aluminum nitride (+1.5% shear strain between [0001] and [1-100]) was studied in WC, where its strain energy per atom equals 0.820 meV/atom and its τ equals 1.658 GPa. magnesium orthosilicate in P-3m1 (+2% biaxial strain in the (0001) plane) was studied in PBEsol, where its strain energy per atom equals 5.713 meV/atom and its average in-plane normal stress (+ tensile, − compressive) equals 4.201 GPa. PNO in Cc (+3% biaxial strain in the (001) plane) was studied in PBEsol, where its strain energy per atom equals 4.525 meV/atom and its average in-plane normal stress (+ tensile, − compressive) equals 2.187 GPa. Cu3Au-type Mn3Ge (+1% biaxial strain in the (001) plane) was studied in PET-OMat-S (machine-learned potential), where its strain energy per atom equals 1.143 meV/atom and its average in-plane normal stress (+ tensile, − compressive) equals 1.433 GPa. Within PBEsol, TaNb3As2P2 in Cm (-1.2% biaxial strain in the (001) plane) is found to have a strain energy per atom of 4.256 meV/atom and an average in-plane normal stress (+ tensile, − compressive) of -3.693 GPa. Within PET-OMAD-S+D3(BJ) (machine-learned potential), TiAuIn in F-43m (+1% biaxial strain in the (001) plane) is found to have a strain energy per atom of 2.048 meV/atom and an average in-plane normal stress (+ tensile, − compressive) of 1.676 GPa. Within PET-OMAD-S (machine-learned potential), Cr4Ru in I4/m (-2% biaxial strain in the (001) plane) is found to have a strain energy per atom of 12.48 meV/atom and an average in-plane normal stress (+ tensile, − compressive) of -8.565 GPa. Within BEEF-vdW, Cd2Zn2S3Se in Cmm2 (+3.6% uniaxial strain along [010]) is found to have a strain energy per atom of 5.223 meV/atom and a longitudinal stress in uniaxial tension (+) or compression (−) of 2.008 GPa. Within N12, AgCuHgGeSe4 in I-4 (-0.5% biaxial strain in the (100) plane) is found to have a strain energy per atom of 0.254 meV/atom and an average in-plane normal stress (+ tensile, − compressive) of -0.269 GPa. Within rVV10, AgBS2 in C2/c (-1% biaxial strain in the (001) plane) is found to have a strain energy per atom of 1.114 meV/atom and an average in-plane normal stress (+ tensile, − compressive) of -0.911 GPa. HgHfCl6 in R-3 (+1.5% uniaxial strain along [0001]) was studied in r²SCAN+D3(BJ)-ATM, where its strain energy per atom equals 0.721 meV/atom and its longitudinal stress in uniaxial tension (+) or compression (−) equals 0.614 GPa. Within MACE-MPA-0 (machine-learned potential), Ba2Y2O5 in C2/m (-1.5% uniaxial strain along [100]) is found to have a strain energy per atom of 1.300 meV/atom and a longitudinal stress in uniaxial tension (+) or compression (−) of -1.558 GPa. Ga2AlBN4 in P-42m (+1.5% biaxial strain in the (001) plane) was studied in PBEsol, where its strain energy per atom equals 4.416 meV/atom and its average in-plane normal stress (+ tensile, − compressive) equals 4.958 GPa. Within PBEsol, BeHg2ZnTe4 in R3m (+1.2% biaxial strain in the (10-10) plane) is found to have a strain energy per atom of 2.067 meV/atom and an average in-plane normal stress (+ tensile, − compressive) of 0.932 GPa. TeO3 in R-3c (+3% uniaxial strain along [0001], other dimensions held) was studied in MACE-MPA-0 (machine-learned potential), where its strain energy per atom equals 7.927 meV/atom and its longitudinal stress in uniaxial tension (+) or compression (−) equals 6.817 GPa. NiAs-type SnCu in P63/mmc (+2.4% biaxial strain in the (10-10) plane, other dimensions held) was studied in HSE06, where its strain energy per atom equals 12.05 meV/atom and its average in-plane normal stress (+ tensile, − compressive) equals 3.859 GPa. Within optPBE-vdW, Ga2NAs in P-4m2 (+4.5% shear strain between [110] and [001]) is found to have a strain energy per atom of 6.779 meV/atom and a τ of 2.784 GPa. K2BeGeTe4 in I-4 (+3% biaxial strain in the (001) plane) was studied in LDA, where its strain energy per atom equals 8.438 meV/atom and its average in-plane normal stress (+ tensile, − compressive) equals 1.440 GPa. Within HISS, 4H-elemental silver (-1.2% uniaxial strain along [11-20]) (remark: doubtful) is found to have a strain energy per atom of 0.369 meV/atom. Within r2SCAN, KNaTeBr6 in P312 (-0.5% uniaxial strain along [11-20]) is found to have a strain energy per atom of 0.028 meV/atom and a longitudinal stress in uniaxial tension (+) or compression (−) of -0.049 GPa. ScGaAlN3 in P3m1 (+0.75% biaxial strain in the (0001) plane) was studied in TM, where its strain energy per atom equals 1.613 meV/atom and its average in-plane normal stress (+ tensile, − compressive) equals 3.975 GPa. Within PBEsol, Ba2HgO2Br2 in C2/m (+2.4% uniaxial strain along [001], other dimensions held) is found to have a strain energy per atom of 2.528 meV/atom and a longitudinal stress in uniaxial tension (+) or compression (−) of 1.282 GPa. hafnium molybdate in P-3m1 (-3.6% biaxial strain in the (0001) plane, other dimensions held) was studied in vdW-DF (remark: doubtful: it relaxed to a cell whose proportions differ from the given one's by over 8%), where its strain energy per atom equals 27.27 meV/atom and its average in-plane normal stress (+ tensile, − compressive) equals -7.939 GPa. wurtzite zinc sulphide (+2.4% uniaxial strain along [11-20]) was studied in LDA, where its strain energy per atom equals 3.139 meV/atom and its longitudinal stress in uniaxial tension (+) or compression (−) equals 2.163 GPa. cubic boron arsenide in F-43m (-1.5% uniaxial strain along [001]) was studied in PET-MAD-S 1.6 (machine-learned potential), where its strain energy per atom equals 1.975 meV/atom and its longitudinal stress in uniaxial tension (+) or compression (−) equals -3.180 GPa. Within r2SCAN, RbSc2Cl7 in Cmmm (+3% biaxial strain in the (001) plane, other dimensions held) is found to have a strain energy per atom of 14.29 meV/atom and an average in-plane normal stress (+ tensile, − compressive) of 2.670 GPa. K2LiScI2Br4 in I4/m (+0.75% biaxial strain in the (110) plane) was studied in PET-OMAD-S (machine-learned potential), where its strain energy per atom equals 0.380 meV/atom and its average in-plane normal stress (+ tensile, − compressive) equals 0.259 GPa. Ag2Au2SnPbO4 in C2 (-0.5% biaxial strain in the (001) plane) was studied in PBEsol, where its strain energy per atom equals 0.178 meV/atom and its average in-plane normal stress (+ tensile, − compressive) equals -0.343 GPa. chi-WCo3 (+3% biaxial strain in the (10-10) plane) was studied in CHGNet 0.3.0 (machine-learned potential), where its strain energy per atom equals 18.41 meV/atom and its average in-plane normal stress (+ tensile, − compressive) equals 7.956 GPa. Within LDA, CoPd3 in P4/mmm (+2% biaxial strain in the (001) plane, other dimensions held) (remark: doubtful) is found to have a strain energy per atom of 15.13 meV/atom. PbSn5Se6 in C2/m (+3.6% shear strain between [001] and [010]) was studied in r²SCAN+rVV10, where its strain energy per atom equals 3.700 meV/atom and its τ equals 1.214 GPa. Within PBEsol, GaAl2BN4 in I-4 (-2% biaxial strain in the (001) plane) is found to have a strain energy per atom of 8.673 meV/atom and an average in-plane normal stress (+ tensile, − compressive) of -7.358 GPa.